[vdW-DF-cx] YAgBi2 (space group P4/nmm, No. 129): ΔE_f = -0.51 eV per atom
[HSE] Ag3SbS4 (space group Pmn21, No. 31): theoretical bandgap = 1.19 eV